formula	symmetry	theory	result
intermetallic ZrTiGa	P6₃/mmc	DFT-r2SCAN	formation energy per atom -0.47 eV/atom
C₁₀H₁₄Cl₂N₈O₃	P-1	r2SCAN+rVV10	E above hull 181 meV/atom; cohesive energy per atom 4.64 eV/atom; crystal density 1.63 g cm⁻³